MgCuIn (No. 107); WC; calculated bandgap energy: 0.00 eV